Compound & Symmetry & Functional & Magnetic moment per atom [μ_B/atom] \\
\hline
Zn$_{2}$P$_{2}$S$_{6}$ & #148 & r²SCAN & 0.00 \\
skutterudite RhP$_{3}$ & - & r²SCAN & 0.00 \\